Simulation summary

Task: estimate the r²SCAN on r²SCAN+rVV10 geometries result for a surface Ir atom (bonded to 9 Ir, and to C of the adsorbate; 1.2 Å below the adsorbate-free surface's top heavy atom) beside the adsorbed product of the step RuCp2 → Ru(C5H5)* + C5H5* on p(2×2)-O/Ir(111) (0.25 ML, fcc hollow) (at a coverage of 0.98/nm²) (remark: the product may have lower forms).
Answer: Bader charge of Ir (ground state) 0.11 e and Bader charge of Ir (with the core hole, counting its charge) -0.07 e

Q: What does DFT-r2SCAN give for an interstitial Ir atom in amorphous hydrogenated silicon nitride, a-SiN:H, containing 20 at.% H (q = 0 e, averaged over the simulation cells) (remark: the glass is a bond-switching model)?
A: The Bader charge of Ir (at the transition state of migration) is -0.30 e, the net spin moment (at the transition state of migration) is 1 μB, the distance from Ir to its nearest atom (at the transition state of migration) is 1.93 Å and the strain energy of the glass (at the transition state of migration) is 2.94 eV.

Q: What does DFT-r2SCAN give for Ir substituting for Zr in amorphous ZrB2 (site average) (remark: a learned potential made the glass)?
A: The Bader charge of Ir is -0.62 e, the Bader volume of Ir is 19.1 Å³, the magnetic moment of Ir is 0.0 μB and the distance from Ir to its nearest atom is 2.19 Å.

Task: estimate the r²SCAN+rVV10 result for one Ir atom on free-standing monolayer h-BN with a four-atom hole (one N and its three neighbours) whose 6 rim atoms each carry one H (where it lands).
Answer: Bader charge of Ir -0.08 e, Hirshfeld moment of Ir 0.87 μB, net spin moment 1 μB, shortest Ir-N distance 2.02 Å and shortest Ir-B distance 2.25 Å

Q: What does DFT-r2SCAN give for amorphous Ir45Ta55 with one added Ir atom (relaxation started from the biggest holes in the network, averaged over sites) (remark: a learned potential made the glass)?
A: The Bader charge of Ir (at the easiest hop's saddle) is -1.24 e, the Bader volume of Ir (at the easiest hop's saddle) is 19.2 Å³, the magnetic moment of Ir (at the easiest hop's saddle) is 0.0 μB and the distance from Ir to its nearest atom (at the easiest hop's saddle) is 2.51 Å.

Q: What does rev-vdW-DF2 give for single Ir atom on suspended single-layer 1H-NbS2 with one V_S in the top face (adsorbed from below)?
A: The Bader charge of Ir is -0.12 e, the Hirshfeld moment of Ir is 0.00 μB, the net spin moment is 0 μB, the shortest Ir-S distance is 2.19 Å and the shortest Ir-Nb distance is 2.67 Å.

Q: What does r²SCAN+rVV10 give for Ir single atom on defective free-standing 1H-WSe2 monolayer with a four-atom vacancy (1 W + 3 neighbouring Se) cut from the upper side (adsorbed from below)?
A: The Bader charge of Ir is -0.37 e, the Hirshfeld moment of Ir is 0.04 μB, the net spin moment is 1 μB, the shortest Ir-Se distance is 2.41 Å and the shortest Ir-W distance is 2.82 Å.

Task: estimate the DFT-r2SCAN result for amorphous W64B20N16 with one added Ir atom (relaxation started from the biggest holes in the network, averaged over sites) (remark: a learned potential made the glass).
Answer: Bader charge of Ir (at rest) -0.90 e, Bader volume of Ir (at rest) 17.4 Å³, magnetic moment of Ir (at rest) 0.0 μB and distance from Ir to its nearest atom (at rest) 2.08 Å

Q: What does r²SCAN+rVV10 give for single Ir atom on suspended single-layer 1H-MoS2 with one V_S in the top face (adsorbed from above)?
A: The Bader charge of Ir is -0.30 e, the Hirshfeld moment of Ir is 0.79 μB, the net spin moment is 1 μB and the shortest Ir-Mo distance is 2.51 Å.

Task: estimate the r²SCAN+rVV10 result for one Ir atom on free-standing graphene with a six-atom hole (one ring) whose 6 rim atoms each carry one H (where it lands).
Answer: Bader charge of Ir 0.11 e, Hirshfeld moment of Ir 0.76 μB, net spin moment 1 μB and shortest Ir-C distance 2.06 Å

Task: estimate the DFT-r2SCAN result for vacancy-assisted iridium migration in Cu (copper) in Fm-3m, No. 225 (substitutional on the Cu site, paired with V_Cu).
Answer: Bader charge of Ir (in the lowest state) -0.68 e, magnetic moment of Ir (in the lowest state) 0.0 μB, relaxation volume (in the lowest state) 0.3 Å³ and shortest Ir-Cu distance (in the lowest state) 2.55 Å

Task: estimate the r²SCAN+rVV10 result for single Ir adatom on a free-standing pristine InSe monolayer (adsorbed state, relaxed).
Answer: Bader charge of Ir -0.34 e, Hirshfeld moment of Ir 0.49 μB, net spin moment 1 μB, shortest Ir-Se distance 2.30 Å and shortest Ir-In distance 2.57 Å

Q: What does DFT-r2SCAN give for amorphous SiO2 with one added Ir atom (q = 0 e, averaged over the simulation cells) (remark: a learned potential made the glass)?
A: The Bader charge of Ir (at the start of migration) is -0.13 e, the net spin moment (at the start of migration) is 1 μB, the distance from Ir to its nearest atom (at the start of migration) is 1.91 Å and the strain energy of the glass (at the start of migration) is 5.21 eV.

Q: What does DFT-r2SCAN give for Ir dissolved interstitially in low-k organosilicate glass (SiCOH) with two CH3 groups for every three Si (charge state -1, ground-state site in each structural model, averaged over models) (remark: the glass is a bond-switching model)?
A: The Bader charge of Ir is -0.65 e and the net spin moment is 0 μB.

Task: estimate the DFT-r2SCAN result for Ir substituting for W in amorphous Ta40W35Si25 (site average) (remark: a learned potential made the glass).
Answer: Bader charge of Ir -1.68 e, Bader volume of Ir 20.5 Å³, magnetic moment of Ir 0.0 μB and distance from Ir to its nearest atom 2.40 Å

Task: estimate the DFT-r2SCAN result for substitutional Ir solute on the Os site at the (0001) deformation fault (I2) in Os (osmium) in P63/mmc, No. 194.
Answer: Bader charge of Ir (on the site nearest the fault plane) -0.33 e, distance from Ir to its nearest atom (on the site nearest the fault plane) 2.688 Å, Bader charge of Ir (far from the fault) -0.33 e, distance from Ir to its nearest atom (far from the fault) 2.684 Å and relaxation volume (far from the fault) 0.2 Å³

Q: What does DFT-r2SCAN give for substitutional Ir on the Rh site at the maximum of the generalized stacking fault energy (GSFE) curve for 1/6[11-2] slip on the (111) plane in Rh (elemental rhodium) in Fm-3m, No. 225?
A: The Bader charge of Ir (on the site nearest the fault plane) is -0.16 e, the distance from Ir to its nearest atom (on the site nearest the fault plane) is 2.647 Å, the Bader charge of Ir (far from the fault) is -0.15 e, the distance from Ir to its nearest atom (far from the fault) is 2.684 Å and the relaxation volume (far from the fault) is 0.4 Å³.

Q: What does DFT-r2SCAN give for Ir on Cu's site in amorphous Cu50Ta50 (mean over sites) (remark: a learned potential made the glass)?
A: The Bader charge of Ir is -1.50 e, the Bader volume of Ir is 19.2 Å³, the magnetic moment of Ir is 0.0 μB and the distance from Ir to its nearest atom is 2.52 Å.

Task: estimate the r²SCAN+rVV10 result for Ir single atom + V_S(top) in free-standing 1T-HfS2 monolayer (adsorbed from below).
Answer: Bader charge of Ir -0.59 e, shortest Ir-S distance 2.31 Å and shortest Ir-Hf distance 2.64 Å

Q: What does DFT-r2SCAN give for amorphous HfSiO4 with one added Ir atom (charge state +2, ground-state site in each structural model, averaged over models) (remark: a learned potential made the glass)?
A: The Bader charge of Ir is 1.06 e and the net spin moment is 1 μB.

Q: What does DFT-r2SCAN give for Ir substituting for W in amorphous WSi2 (site average) (remark: a learned potential made the glass)?
A: The Bader charge of Ir is -1.62 e, the Bader volume of Ir is 20.2 Å³, the magnetic moment of Ir is 0.0 μB and the distance from Ir to its nearest atom is 2.40 Å.